- K2FeCuC6N6 (P-1), neutral K vacancy, 32-atom cell: r²SCAN net spin magnetisation per cell 3.001 Bohr magnetons, largest local spin magnetic moment μ_spin 0.690 Bohr magnetons